Calculated properties

According to r2SCAN+rVV10, amorphous Si56Al23Mg21 oxide (remark: a learned potential made the glass; this method failed its lab check; its conductivities tend to be low) has a κAF at 600 K of 1.20 W m⁻¹ K⁻¹.
According to r2SCAN+rVV10, amorphous Si25Te50Se25 (remark: a learned potential made the glass; this method failed its lab check; its conductivities tend to be low) has a κAF at 100 K of 0.107 W m⁻¹ K⁻¹, a κAF at 150 K of 0.113 W m⁻¹ K⁻¹, a κAF at 200 K of 0.116 W m⁻¹ K⁻¹, a κAF at 250 K of 0.117 W m⁻¹ K⁻¹, a κAF at 400 K of 0.119 W m⁻¹ K⁻¹ and a κAF at 500 K of 0.120 W m⁻¹ K⁻¹.